{"compound": "NbP₂Se₆", "space_group": "No. 1", "method": "r²SCAN+rVV10", "avg. Bader vol. (Nb) [Å^3]": 14.6, "avg. Bader vol. (P) [Å^3]": 15.0, "avg. Bader vol. (Se) [Å^3]": 31.1}
{"compound": "Ba2PdPtZn6", "space_group": "Fm-3m", "method": "r2SCAN", "avg. Bader vol. (Ba) [Å^3]": 28.5, "avg. Bader vol. (Pd) [Å^3]": 23.1, "avg. Bader vol. (Pt) [Å^3]": 27.1, "avg. Bader vol. (Zn) [Å^3]": 21.1}
{"compound": "IrMg₂Sn", "space_group": "No. 194", "method": "r2SCAN", "avg. Bader vol. (Mg) [Å^3]": 6.5, "avg. Bader vol. (Ir) [Å^3]": 38.1, "avg. Bader vol. (Sn) [Å^3]": 25.5}
{"compound": "ZrNbGe", "space_group": "I4/mmm", "method": "r2SCAN", "avg. Bader vol. (Zr) [Å^3]": 15.9, "avg. Bader vol. (Nb) [Å^3]": 16.7, "avg. Bader vol. (Ge) [Å^3]": 23.2}